Simulation summary

Crystal, Space group, Case, Theory, Remark, Result
tetragonal CsKNO8I, I-4m2, -1.2% axial strain in the [110] direction, DFT (PBE), -, "energy relative to the unstrained cell 0.018 meV/atom; uniaxial stress, positive in tension -0.160 GPa"
trigonal Mg2STe, P3m1, -2% (11-20) biaxial strain, MACE-MPA-0+D3(BJ) (machine-learned potential), -, "energy relative to the unstrained cell 2.850 meV/atom; mean in-plane stress, positive in tension -0.783 GPa"
Ga4PAs2Sb, Amm2, +1% uniaxial strain along [010], GFN1-xTB (tight binding), -, "energy relative to the unstrained cell 0.608 meV/atom; uniaxial stress, positive in tension 0.774 GPa"
monoclinic BaSrTi2O6, Cm, shear strain of +1.5% between the [100] and [010] directions, rigid-ion Morse (force field), doubtful, energy relative to the unstrained cell 0.477 meV/atom; shear stress 0.805 GPa
trigonal Ga2TeSe, P3m1, "(0001) plane strained biaxially by +1.6%, remaining dimensions unchanged", DFT (LDA), -, "energy relative to the unstrained cell 4.196 meV/atom; mean in-plane stress, positive in tension 1.666 GPa"
monoclinic LuTaO4, P2/c, -1.5% (001) biaxial strain, DFT (PBE), doubtful, energy relative to the unstrained cell 4.839 meV/atom
trigonal Hg2SSe, P3m1, -2% (0001) biaxial strain, DFT (PBE), -, "energy relative to the unstrained cell 5.859 meV/atom; mean in-plane stress, positive in tension -1.617 GPa"
CrNbTe4, -, "freestanding sheet, under an in-plane biaxial strain of +2%", MACE-MPA-0 (machine-learned potential), -, "energy relative to the unstrained cell 4.237 meV/atom; mean in-plane stress, positive in tension 0.803 N/m"